{"formula": "ZnMg5O6", "sg": "#12", "xc": "r2SCAN meta-GGA", "ρ [g/cm3]": 4.18, "energy relative to competing phases [meV atom⁻¹]": 15, "cohesive energy (E_coh) [eV atom⁻¹]": 4.99}
{"formula": "Tb3Co7Be2", "sg": "R-3m", "xc": "r2SCAN meta-GGA", "remark": "4f moments left out", "maximum local moment m_max [μ_B]": 1.62, "saturation magnetisation μ_0M_s [T]": 0.00, "magnitude of the spin polarisation of the Fermi-level density of states [%]": 0.00, "ferromagnetic stabilization energy relative to the lowest competing magnetic order [meV per magnetic atom]": -5}
{"formula": "GaZnCuTe3", "sg": "#8", "xc": "r2SCAN+rVV10", "maximum directional lattice thermal conductivity at room temperature from the Boltzmann transport equation with r2SCAN [W/mK]": 12.86}
{"formula": "Ag2SbTe3", "sg": "Immm", "xc": "r2SCAN+rVV10", "ρ [g/cm3]": 7.55, "energy relative to competing phases [meV atom⁻¹]": 22, "cohesive energy (E_coh) [eV atom⁻¹]": 2.85, "DOS at the Fermi level [per eV per atom]": 0.51}
{"formula": "anti-Ruddlesden-Popper Sr4P2O", "sg": "I4/mmm", "xc": "G0W0 from r2SCAN", "fast impact-ionisation onset E_onset (electrons, G0W0) [eV]": 5.78, "calculated G₀W₀ bandgap E_g entering the impact ionisation rates [eV]": 2.42, "onset energy of fast impact ionization for holes (G0W0) [eV]": 8.3, "G_0W_0 lifetime τ_e at E − E_CBM = 15 eV [fs]": 0.42}
{"formula": "GaNbNi2", "sg": "#194", "xc": "r2SCAN meta-GGA", "formation energy per atom [eV atom⁻¹]": -0.40}
{"formula": "AlO(OH)", "sg": "Pmn21", "xc": "r2SCAN meta-GGA", "total magnetic moment per atom [μB/atom]": 0.00}
{"formula": "InZnBa3", "sg": "#63", "case": "(010)-oriented surface", "xc": "r2SCAN meta-GGA", "surface energy [J/m2]": 0.23}
{"formula": "Ga2Ti6H", "sg": "#225", "xc": "r2SCAN meta-GGA", "formation energy per atom [eV atom⁻¹]": -0.41}
{"formula": "InGe2Te3", "sg": "#71", "case": "(112)-oriented surface", "xc": "r2SCAN+rVV10", "surface energy [J/m2]": 0.39}
{"formula": "Ni7Mn", "sg": "#225", "xc": "r2SCAN meta-GGA", "formation energy per atom [eV atom⁻¹]": -0.08}
{"formula": "α-V2Mg2O7", "sg": "#14", "xc": "r2SCAN+U", "G-modulus [GPa]": 57, "modulus of elasticity in tension [GPa]": 143}